r2SCAN+rVV10 run on Sn₃As₄ [C2/m] finished: unscreened plasma energy of the conduction electrons = 4.53 eV, unscreened plasma energy (minimum over polarisation directions) = 2.07 eV, lowest bulk plasmon energy = 15.72 eV, αs (opaque sample) = 44 %, daylight transmittance of a 10 nm film = 22 %, width of the hyperbolic region = 0.16 eV
r²SCAN run on TaNbMnB₄ [Imm2] finished: unscreened plasma energy of the conduction electrons = 4.18 eV, unscreened plasma energy (minimum over polarisation directions) = 3.60 eV, lowest bulk plasmon energy = 23.23 eV, αs (opaque sample) = 43 %, daylight transmittance of a 10 nm film = 22 %, width of the hyperbolic region = 0.00 eV
r²SCAN run on CaMgCu₂ [R3̄m] finished: unscreened plasma energy of the conduction electrons = 6.33 eV, unscreened plasma energy (minimum over polarisation directions) = 4.65 eV, lowest bulk plasmon energy = 10.39 eV, plasmonic quality factor −ε1/ε2 at 633 nm = 2.0, αs (opaque sample) = 23 %, daylight transmittance of a 10 nm film = 52 %
r²SCAN run on LaMgPtAl [Amm2] finished: unscreened plasma energy of the conduction electrons = 3.26 eV, unscreened plasma energy (minimum over polarisation directions) = 3.01 eV, lowest bulk plasmon energy = 12.79 eV, plasmonic quality factor −ε1/ε2 at 633 nm = 0.04, αs (opaque sample) = 43 %, daylight transmittance of a 10 nm film = 23 %
r²SCAN run on Sc₈As₄PS₃ [R3̄m] finished: unscreened plasma energy of the conduction electrons = 4.44 eV, lowest bulk plasmon energy = 18.23 eV, αs (opaque sample) = 59 %, daylight transmittance of a 10 nm film = 45 %, width of the hyperbolic region = 0.00 eV, mean imaginary dielectric constant ε₂ due to interband transitions at wavelengths of 800 to 2500 nm = 2.0
r²SCAN run on YTiFe₄ [F4̄3m] finished: unscreened plasma energy of the conduction electrons = 3.17 eV, lowest bulk plasmon energy = 9.22 eV, plasmonic quality factor −ε1/ε2 at 633 nm = 0.32, αs (opaque sample) = 39 %, daylight transmittance of a 10 nm film = 21 %, mean imaginary dielectric constant ε₂ due to interband transitions at wavelengths of 800 to 2500 nm = 40
r²SCAN run on SrCoGe2 [R-3m] finished: unscreened plasma energy of the conduction electrons = 4.20 eV, unscreened plasma energy (minimum over polarisation directions) = 2.91 eV, lowest bulk plasmon energy = 14.50 eV, plasmonic quality factor −ε1/ε2 at 633 nm = 0.20, αs (opaque sample) = 51 %, daylight transmittance of a 10 nm film = 47 %
r²SCAN run on La₃Ni₂Cu₂Ge₂Si₂ [Immm] finished: unscreened plasma energy of the conduction electrons = 3.28 eV, unscreened plasma energy (minimum over polarisation directions) = 2.96 eV, lowest bulk plasmon energy = 14.36 eV, αs (opaque sample) = 48 %, daylight transmittance of a 10 nm film = 34 %, width of the hyperbolic region = 0.00 eV
r²SCAN run on Co6AlSi [P4/mmm] finished: unscreened plasma energy of the conduction electrons = 6.01 eV, unscreened plasma energy (minimum over polarisation directions) = 5.79 eV, lowest bulk plasmon energy = 18.42 eV, plasmonic quality factor −ε1/ε2 at 633 nm = 0.22, αs (opaque sample) = 38 %, daylight transmittance of a 10 nm film = 23 %
r²SCAN run on Pd₄Au₃Pb [I4/mmm] finished: unscreened plasma energy of the conduction electrons = 5.29 eV, unscreened plasma energy (minimum over polarisation directions) = 5.07 eV, plasmonic quality factor −ε1/ε2 at 633 nm = 0.30, αs (opaque sample) = 36 %, daylight transmittance of a 10 nm film = 27 %, width of the hyperbolic region = 0.00 eV
r²SCAN run on Ti₄Ga₂CN [P3̄m1] finished: unscreened plasma energy of the conduction electrons = 3.28 eV, unscreened plasma energy (minimum over polarisation directions) = 2.67 eV, lowest bulk plasmon energy = 16.11 eV, αs (opaque sample) = 46 %, daylight transmittance of a 10 nm film = 20 %, width of the hyperbolic region = 0.00 eV
r²SCAN run on HfPd6Zn [P4/mmm] finished: unscreened plasma energy of the conduction electrons = 4.23 eV, unscreened plasma energy (minimum over polarisation directions) = 4.10 eV, lowest bulk plasmon energy = 9.87 eV, αs (opaque sample) = 43 %, daylight transmittance of a 10 nm film = 15 %, width of the hyperbolic region = 0.00 eV
r2SCAN+rVV10 run on La₅RhS₄ [I4/mmm] finished: unscreened plasma energy of the conduction electrons = 3.41 eV, unscreened plasma energy (minimum over polarisation directions) = 2.48 eV, lowest bulk plasmon energy = 11.62 eV, plasmonic quality factor −ε1/ε2 at 633 nm = 0.35, αs (opaque sample) = 49 %, daylight transmittance of a 10 nm film = 67 %
r²SCAN run on Y₂RuB₁₀ [Pbam] finished: unscreened plasma energy of the conduction electrons = 2.48 eV, unscreened plasma energy (minimum over polarisation directions) = 2.11 eV, lowest bulk plasmon energy = 20.63 eV, αs (opaque sample) = 60 %, daylight transmittance of a 10 nm film = 37 %, width of the hyperbolic region = 0.05 eV
r²SCAN run on AgGaAl₆ [P4/mmm] finished: unscreened plasma energy of the conduction electrons = 10.08 eV, unscreened plasma energy (minimum over polarisation directions) = 9.43 eV, lowest bulk plasmon energy = 15.13 eV, plasmonic quality factor −ε1/ε2 at 633 nm = 2.6, αs (opaque sample) = 9 %, daylight transmittance of a 10 nm film = 11 %
r²SCAN run on Ca₂Cu₄AuGe₃ [P4̄m2] finished: unscreened plasma energy of the conduction electrons = 5.14 eV, unscreened plasma energy (minimum over polarisation directions) = 3.69 eV, lowest bulk plasmon energy = 13.79 eV, plasmonic quality factor −ε1/ε2 at 633 nm = 0.89, αs (opaque sample) = 34 %, daylight transmittance of a 10 nm film = 40 %
r²SCAN run on V4Mo3Rh [Pmmm] finished: unscreened plasma energy of the conduction electrons = 4.93 eV, unscreened plasma energy (minimum over polarisation directions) = 4.72 eV, lowest bulk plasmon energy = 11.05 eV, plasmonic quality factor −ε1/ε2 at 633 nm = 0.27, αs (opaque sample) = 32 %, daylight transmittance of a 10 nm film = 16 %
r2SCAN+rVV10 run on KTcP [P4/nmm] finished: unscreened plasma energy of the conduction electrons = 3.37 eV, unscreened plasma energy (minimum over polarisation directions) = 1.68 eV, lowest bulk plasmon energy = 6.82 eV, αs (opaque sample) = 59 %, daylight transmittance of a 10 nm film = 61 %, width of the hyperbolic region = 0.18 eV
r2SCAN+U run on Li₄CeCu₃F₁₂ [Im3̄] finished: unscreened plasma energy of the conduction electrons = 0.16 eV, interband absorption onset energy = 4.67 eV, αs (opaque sample) = 94 %, daylight transmittance of a 10 nm film = 99 %, mean imaginary dielectric constant ε₂ due to interband transitions at wavelengths of 800 to 2500 nm = 0.00
r²SCAN run on Ta₅Ru₆Rh [Immm] finished: unscreened plasma energy of the conduction electrons = 3.08 eV, unscreened plasma energy (minimum over polarisation directions) = 2.59 eV, lowest bulk plasmon energy = 15.33 eV, αs (opaque sample) = 43 %, daylight transmittance of a 10 nm film = 12 %, width of the hyperbolic region = 0.00 eV
r²SCAN run on Sr₃Mg₇Zn₂ [R3̄m] finished: unscreened plasma energy of the conduction electrons = 4.01 eV, unscreened plasma energy (minimum over polarisation directions) = 3.87 eV, lowest bulk plasmon energy = 9.95 eV, plasmonic quality factor −ε1/ε2 at 633 nm = 1.3, αs (opaque sample) = 24 %, daylight transmittance of a 10 nm film = 39 %
r2SCAN+rVV10 run on Sr2PdCuSb2 [P-6m2] finished: unscreened plasma energy of the conduction electrons = 3.49 eV, unscreened plasma energy (minimum over polarisation directions) = 0.21 eV, lowest bulk plasmon energy = 1.38 eV, width of the transparency window above the plasmon = 0.00 eV, αs (opaque sample) = 57 %, daylight transmittance of a 10 nm film = 38 %
r²SCAN run on Ni₈N [Fm3̄m] finished: unscreened plasma energy of the conduction electrons = 2.96 eV, plasmonic quality factor −ε1/ε2 at 633 nm = 0.35, αs (opaque sample) = 35 %, daylight transmittance of a 10 nm film = 24 %, mean imaginary dielectric constant ε₂ due to interband transitions at wavelengths of 800 to 2500 nm = 53
r2SCAN+rVV10 run on Zr₂TaSe₆ [C2/m] finished: unscreened plasma energy of the conduction electrons = 2.64 eV, unscreened plasma energy (minimum over polarisation directions) = 1.00 eV, lowest bulk plasmon energy = 0.88 eV, width of the transparency window above the plasmon = 0.03 eV, αs (opaque sample) = 63 %, daylight transmittance of a 10 nm film = 45 %